r2SCAN meta-GGA run on O diffusion along the Σ5 (310)[001] symmetric tilt grain boundary in bcc Ta (remark: this method missed its lab check) finished: segregation energy from its most stable site in bulk Ta (negative if bound) = -0.44 eV